Simulation summary

DFT-PBE predicts that Mg₃N₆Si₂Sn (P31m) has a bulk modulus of 139 GPa.
MACE-MPA-0 (machine-learned potential) predicts that HfZnZr (I4mm) has a bulk modulus of 112 GPa.